Simulation summary

Q: What does r²SCAN + T-matrix and Boltzmann transport give for the point defect Mo_C in 4H-SiC (4H, neutral Mo_C(h), relaxed off-center, Mo_i–V_C-like, isotropic average) (remark: this method missed its lab check; rough, as it's largely extrapolated to long waves)?
A: The 300 K lattice thermal conductivity at a defect density of 1E21 cm-3 is 50.2 W/m-K.